Task: estimate the LDA result for wurtzite GaN with Ca on 4.17% of the cation sites and Ti on 4.17% of the cation sites (stress-free, one quasi-random Ga44Ca2Ti2N48 cell) (remark: not checked against measurements).
Answer: stiffened longitudinal acoustic velocity along c 7.81 km s⁻¹

Task: estimate the LDA result for Ga-doped wurtzite AlN with Ga on 33.3% of cation sites (zero pressure, one Al32Ga16N48 SQS).
Answer: stiffened longitudinal acoustic velocity along c 9.72 km s⁻¹

Q: What does r²SCAN give for Ca,O-codoped wurtzite Al0.67Sc0.33N with 4.17% of the cation sites occupied by Ca and 4.17% of the anion sites by O (zero pressure, one Al30Sc16Ca2N46O2 SQS)?
A: The stiffened longitudinal acoustic velocity along c is 8.57 km s⁻¹.

Q: What does r2SCAN+rVV10 give for magnesium- and titanium-codoped wurtzite AlN, with 8.33% and 8.33% of cation sites occupied, respectively ((0001)-oriented film at +1% biaxial strain, single Al40Mg4Ti4N48 special quasirandom structure) (remark: not checked against measurements)?
A: The stiffened longitudinal acoustic velocity along c is 9.99 km s⁻¹.

Q: What does PBEsol give for zinc- and zirconium-codoped wurtzite GaN, with 16.7% and 16.7% of cation sites occupied, respectively ((0001)-oriented film at +2% biaxial strain, single Ga32Zn8Zr8N48 special quasirandom structure) (remark: not checked against measurements)?
A: The stiffened longitudinal acoustic velocity along c is 6.58 km s⁻¹.

Task: estimate the PBEsol result for (Mg, Hf)-codoped wurtzite AlN (12.5% and 12.5% of cation sites, respectively) with consecutive basal planes filled in turn by the dopants (σ = 0, Al36Mg6Hf6N48 supercell).
Answer: stiffened longitudinal acoustic velocity along c 8.48 km s⁻¹

Q: What does PBEsol give for wurtzite AlN with La on 8.33% of the cation sites ((0001) film at -1% biaxial strain, one quasi-random Al44La4N48 cell) (remark: not checked against measurements)?
A: The stiffened longitudinal acoustic velocity along c is 9.61 km s⁻¹.

Task: estimate the r2SCAN+rVV10 result for zinc- and zirconium-codoped wurtzite AlN, with 12.5% and 12.5% of cation sites occupied, respectively (zero pressure, one Al36Zn6Zr6N48 SQS).
Answer: stiffened longitudinal acoustic velocity along c 8.84 km s⁻¹

Q: What does LDA give for Y-doped wurtzite Al0.67Sc0.33N with Y on 16.7% of cation sites ((0001)-oriented film at +1% biaxial strain, single Al24Sc16Y8N48 special quasirandom structure) (remark: not checked against measurements)?
A: The stiffened longitudinal acoustic velocity along c is 7.59 km s⁻¹.

Q: What does PBEsol give for Ga-doped wurtzite Al0.67Sc0.33N with Ga on 8.33% of cation sites ((0001)-oriented film at -2% biaxial strain, single Al28Sc16Ga4N48 special quasirandom structure) (remark: not checked against measurements)?
A: The stiffened longitudinal acoustic velocity along c is 8.65 km s⁻¹.

Q: What does PBEsol give for wurtzite ZnO with Li on 25% of the cation sites and Ga on 25% of the cation sites (stress-free, one quasi-random Zn24Li12Ga12O48 cell) (remark: not checked against measurements)?
A: The stiffened longitudinal acoustic velocity along c is 6.09 km s⁻¹.

Q: What does HSE06 give for zinc- and tin-codoped wurtzite GaN, with 12.5% and 12.5% of cation sites occupied, respectively (zero pressure, one Ga36Zn6Sn6N48 SQS) (remark: not checked against measurements)?
A: The stiffened longitudinal acoustic velocity along c is 7.56 km s⁻¹.

Q: What does r²SCAN give for Y-doped wurtzite Al0.75Sc0.25N with Y on 8.33% of cation sites ((0001)-oriented film at +1% biaxial strain, single Al32Sc12Y4N48 special quasirandom structure) (remark: not checked against measurements)?
A: The stiffened longitudinal acoustic velocity along c is 8.59 km s⁻¹.

Task: estimate the LDA result for wurtzite AlN with Be on 4.17% of the cation sites and Si on 4.17% of the cation sites (stress-free, one quasi-random Al44Be2Si2N48 cell).
Answer: stiffened longitudinal acoustic velocity along c 11.00 km s⁻¹

Task: estimate the r²SCAN result for wurtzite AlN with Ca on 4.17% of the cation sites and Si on 4.17% of the cation sites (stress-free, one quasi-random Al44Ca2Si2N48 cell).
Answer: stiffened longitudinal acoustic velocity along c 10.90 km s⁻¹

Task: estimate the HSE06 result for magnesium- and zirconium-codoped wurtzite Al0.75Sc0.25N, with 4.17% and 4.17% of cation sites occupied, respectively (zero pressure, one Al32Sc12Zr2Mg2N48 SQS).
Answer: stiffened longitudinal acoustic velocity along c 8.89 km s⁻¹